Simulation summary

iron aluminum silicide (Fe2Al3Si) (Fd-3m, no. 227) / r2SCAN / charge-current spin polarization Pj (majority spin positive): 0.00 % / lowest plasma frequency ωp along any direction: 1.05 eV / free-carrier plasma frequency along the direction where it is highest: 1.05 eV / resistivity–MFP product: 64.6 10⁻¹⁶ Ω m² / (ρλ)_min (best transport axis): 64.6 10⁻¹⁶ Ω m² / ρ × λ (worst-case axis): 64.6 10⁻¹⁶ Ω m²
yttrium nickel borocarbide (I4/mmm, no. 139) / r2SCAN / charge-current spin polarization Pj (majority spin positive): 0.00 % / lowest plasma frequency ωp along any direction: 4.35 eV / free-carrier plasma frequency along the direction where it is highest: 4.91 eV / resistivity–MFP product: 10.0 10⁻¹⁶ Ω m² / (ρλ)_min (best transport axis): 9.3 10⁻¹⁶ Ω m² / ρ × λ (worst-case axis): 11.5 10⁻¹⁶ Ω m²
Mg-Al-Sn compound MgAlSn (I4/mmm, no. 139) / r2SCAN / charge-current spin polarization Pj (majority spin positive): 0.00 % / lowest plasma frequency ωp along any direction: 6.29 eV / free-carrier plasma frequency along the direction where it is highest: 7.59 eV / resistivity–MFP product: 10.9 10⁻¹⁶ Ω m² / (ρλ)_min (best transport axis): 10.0 10⁻¹⁶ Ω m² / ρ × λ (worst-case axis): 13.1 10⁻¹⁶ Ω m²
Sc-Ni-Sn compound Sc2Ni2Sn (P4/mbm, no. 127) / PBEsol / charge-current spin polarization Pj (majority spin positive): 0.00 %